DFT results

Compound, System, Theory, Angle between the Si–H and Si–I bonds [degrees]
gaseous SiH2FI⁺, "doublet, cation of: fluoroiodosilane", ωB97X-D3(BJ), 100
gaseous SiH2ClI, name: chloroiodosilane, ωB97X-D3(BJ), 109